Computed values

Within rev-vdW-DF2, adsorbed TiBr<sub>4</sub> on the aluminum-terminated (110) surface of Al<sub>3</sub>Ti already bearing 3.6 CH<sub>3</sub>CH(CH<sub>2</sub>)CH<sub>3</sub> per square nanometer (1.4 nm² surface supercell) (remark: the program warned about an electronic state; an adsorbed state may be short-lived) is found to have a maximum Ti-Br bond length within the adsorbate of 2.38 Å.